First-principles data

[HSE06-D3//r²SCAN+rVV10] cyclohexene adsorbed on α-cristobalite SiO2(101) with 4.9 single silanols per nm², coverage 0.61 × 10¹⁴ cm⁻², molecular state (remark: the same calculation in r2SCAN+rVV10 missed its lab check): adsorbate binding energy Eb (more negative = stronger binding) = -0.66 eV